First-principles data

mBJ predicts that In2AlAs2Sb (space group Imm2) has a computed smallest direct gap of 0.546 eV. MACE-MPA-0 (machine-learned potential) predicts that Mg3Ge2O7 (space group Cmc2_1) has a lowest optical phonon at the zone centre (negative if imaginary) of 74.03 cm⁻¹. r2SCAN meta-GGA gives scandium tantalate (space group Cmc2_1) a formation energy of -3.4 eV/atom. PET-OMat-S (machine-learned potential) predicts that lanthanum platinum bismuthide (space group F-43m) (fixed LuPtBi cell) has a longitudinal speed of sound in a polycrystal of 4.178 km/s, a transverse speed of sound in a polycrystal of 2.031 km/s and an elastic Debye temperature of 233.4 K. r2SCAN meta-GGA gives KLaZr2O6 (potassium lanthanum zirconium oxide) (space group Fm-3m) a Poisson's ratio (Hill average) of 0.270, a longitudinal speed of sound in a polycrystal of 7.447 km/s, a transverse speed of sound in a polycrystal of 4.180 km/s and an elastic Debye temperature of 572.2 K. r2SCAN meta-GGA gives NbTi3O8 (niobium titanium oxide) (space group Pmm2) a density of states within about 0.4 eV of the Fermi level of 0.471 states/eV per atom. DFT (PBEsol) predicts that intermetallic Co3Cu3Ni2 (space group Pmm2) (fixed Co3Pd3Ni2 cell) has a mean distance to the nearest neighbour of 2.544 Å and a mean distance from the Cu site to its 12 nearest neighbours of 2.582 Å. vdW-DF-C09 predicts that TiWO4 (titanium tungsten oxide) (space group I-4m2) (fixed NbWO4 cell) has a density of states within about 0.2 eV of the Fermi level of 0.353 states/eV per atom. DFT (PBEsol) gives VTa2NbS8 (vanadium tantalum niobium sulfide) (space group Pmmm) a computed band gap of 0.0 eV. r2SCAN meta-GGA gives Pt2Pd4Ge2Si (space group Pm) (remark: doubtful: it includes the strain energy of another functional's geometry) a formation energy of -0.6 eV/atom. PET-OMat-S (machine-learned potential) predicts that GdCoAgB2 (gadolinium cobalt silver boride) (space group I-4m2) (16 GPa) has a volume of 12 Å³/atom. PET-MAD-S 1.6 (machine-learned potential) predicts that Sn4GeS3Te2 (space group Cm) (+3% [010] uniaxial strain) has a volume of 28 Å³/atom. PBE0@PBE gives potassium hexaiodorhenate(IV) (space group Fm-3m) a magnetic moment of 0.3 μB/atom. DFT (PBE) gives GaInSb2 (gallium indium antimonide) (space group Cm) a formation energy of 0.0 eV/atom. SevenNet-0 (machine-learned potential) gives intermetallic Ni2Cu5 (space group R-3m) ((0001) plane strained biaxially by +1.2%) an energy relative to the unstrained cell of 2.254 meV/atom and a mean in-plane stress, positive in tension of 2.574 GPa. r2SCAN meta-GGA predicts that Pb2SeS (space group P-4m2) (remark: doubtful) has a hole mass (harmonic mean over directions) of 0.589 m_e.